At the hybrid DFT (HSE06) level, O vacancy near the amorphous HfO2/amorphous In2O3 interface (layer: amorphous HfO2, distance from interface 2: 0.7 Å, bonded atoms: 2 Hf + 2 In) (remark: one site in one model) shows a net spin moment (charge state 0) of 0.00 μB and a shortest distance across the vacancy, In-In (charge state 0) of 3.08 Å. According to DFT-PBEsol, iridium atoms randomly occupying aluminum lattice sites in cubic IrAl (space group Pm-3m) (concentration 6% on the aluminum sublattice, 2.8 per 100 sites overall) (remark: a cell changed shape, which a film might not allow) has a density of states at the Fermi level of 0.26 states/(eV atom). According to PBE0-D3(BJ)//ωB97X-D3(BJ), the gas-phase dissociative electron attachment e⁻ + BCl2(OtBu) → BCl2 + OtBu⁻ (remark: not checked against measurements) has a thermochemical threshold energy at 0 K of 3.94 eV. At the transition-state theory on optB88-vdW//r2SCAN+rVV10 level, the reaction [C3H7O]* + Mo(CO)6 → [C3H7O]Mo(CO)5* + CO at a full inhibitor layer of isopropanol (bound by iPrOH → C3H7O* + ½ H2; 4.0 per nm²), less one molecule per cell, on W (110), bare (1.48 nm² slab cell, gas phase at 10 Pa) (remark: not checked against measurements; from a constrained structure, not a true saddle; other bonds change too; the top may be a constrained point on the way into the layer; with estimated vibrations) shows a log10 of the net rate per site in s⁻¹, ignoring competing reactions (150 °C) of -5.5, a log10 of the net rate per site in s⁻¹, ignoring competing reactions (250 °C) of -4.9 and a log10 of the net rate per site in s⁻¹, ignoring competing reactions (350 °C) of -4.4. According to r2SCAN+rVV10//rev-vdW-DF2, the elementary step CH3NCH2CH* → CH3N* + CH2CH* on NiSi(111) with mixed Ni/Si termination (remark: not checked against measurements) has a reaction energy (each species adsorbed separately) of -0.70 eV. At the r2SCAN+rVV10 with HSE06 band edges level, the Ni(In) defect in cubic In3AlAs4 (space group P-43m) (chemically ordered alloy) (remark: this method missed its lab check on levels) shows a zero phonon line (electron capture at charge 0) of 0.57 eV, a relaxation energy (electron capture at charge 0) of 0.19 eV, a mean phonon energy (electron capture at charge 0) of 20 meV, a lower bound on the Huang Rhys factor (electron capture at charge 0) of 9.4, a classical barrier to nonradiative capture (electron capture at charge 0) of 0.19 eV and an emission width at 300 K (electron capture at charge 0) of 0.24 eV. At the r2SCAN+rVV10+SOC level, antimony ad-atom on a single freestanding sheet of 2H-phase MoS2 (remark: such values missed their lab check) shows a transition level above valence band (+1/0) of 0.61 eV, a transition level below conduction band (+1/0) of 1.12 eV, a transition level relative to the vacuum level (+1/0) of -5.52 eV, a transition level above valence band (0/-1) of 1.92 eV, a transition level below conduction band (0/-1) of -0.20 eV and a transition level relative to the vacuum level (0/-1) of -4.20 eV. At the RPBE//rev-vdW-DF2 level, the loss of one Cl atom from adsorbed SiHCl2 to the Rh(111) surface, leaving SiHCl* and Cl* shows an activation barrier from the adsorbed reactant of 0.07 eV. At the r2SCAN on HSE06 geometries level, the Fe(Ti) defect in rutile (TiO2) (charge +1, spin 3/2, about C2v symmetry, nucleus: O with 2 Ti at 1.91 Å and 1 Fe at 2.04 Å, 2.04 Å from the atom with the most spin) (remark: this charge is never the stable one; the ground state is unsure; in a test radical the isotropic part was over 25% off the all-electron value) shows an isotropic ¹⁷O hyperfine coupling a of -0.50 MHz and an axial ¹⁷O hyperfine coupling b (A∥ = a + 2b) of 0.64 MHz. According to HSE06 on r2SCAN geometries, an In atom (bonded to 5 O at 2.05 to 2.57 Å) in amorphous In-Ga-Zn-O (In:Ga:Zn = 2:2:1) (pristine structure from quench run 2) (remark: such values missed their lab check, which had only other elements; a learned potential made the glass) has a quadrupole coupling C_Q of ¹¹⁵In of 270 MHz. According to DFT (r2SCAN), an O atom (of a hydroxyl; neighbours In at 2.18 Å (which has 5 O), In at 2.30 Å (5 O), In at 2.35 Å (6 O); H at 0.977 Å; 0.98 Å from the defect) at interstitial H (charge +1; as a hydroxyl; nearest metals In at 2.6 Å, In at 2.6 Å, In at 2.7 Å, Ga at 2.8 Å and Ga at 2.8 Å) in low-density non-crystalline InGaZnO4 (mass density 5.53 g/cm³) (remark: such values missed their lab check; a learned potential made the glass; includes a lasting rearrangement of the glass) has a quadrupole coupling C_Q of ¹⁷O of -4.88 MHz and a field-gradient asymmetry η of 0.54. At the LDA on r2SCAN+rVV10 geometries level, substitutional hydrogen at the O site in the 180° polarization domain wall lying on (010) in Pca2_1 HfO2 (same tetragonal distortion in both domains, no polar-layer offset, q = +1, defect at nonpolar parent coordinates (0.25, 0.25, 0.25), 4-coordinate O site, 53 Å² of DW per defect, DW motion without O leaving its cation tetrahedron) (remark: not checked against measurements; uncorrected for its images' field, which can attract the wall) shows a barrier for the wall to step through the defect (easier direction) of 0.066 eV, a barrier for the wall to step through the defect (harder direction) of 0.428 eV, a highest overall climb for the wall to pass the defect (easier direction) of 0.630 eV and a highest overall climb for the wall to pass the defect (harder direction) of 0.631 eV.